Crystal; Method; Remark; Result
a-HfO2 covered by largely disordered Al3Ir, interfacial oxygen 2 nm⁻²; r²SCAN; "a learned potential made the glass; this method failed its lab check"; gate electrode EWF 3.508 eV
a-SiO2 covered by BaPt; r²SCAN; a learned potential made the glass; "gate electrode EWF 2.856 eV; vacuum work function of the separated metal slab 2.245 eV"